Computed values

compound, symmetry, system, method, remark, result
Hf4CrAlN2, P-6m2, -, vdW-DF-C09, doubtful, density of states within about 0.2 eV of the Fermi level 1.036 states/eV per atom
Fe-Ir-Pt-Ga compound FeIrPtGa, F4̄3m, lattice fixed to that of FeIrNiGa, TM, -, density of states within about 0.2 eV of the Fermi level 0.829 states/eV per atom; mean Fermi velocity 2.486 10⁵ m/s; spin polarisation near the Fermi level -71.52 %; largest spin moment on one atom 2.908 μB